Simulation summary

Compound & Space group & Case & Theory & Remark & (1+/1-) level relative to the valence band maximum [eV] & (1+/1-) level's depth below the conduction band minimum [eV] \\
\hline
Nd$_{10}$S$_{19}$ & P4$_2$/n & As atom occupying a S lattice site, 8g site at (0.08, 0.61, 0.75) & r²SCAN with HSE06 band edges & further charges may be stable; 4f levels left out & 0.50 & 0.69 \\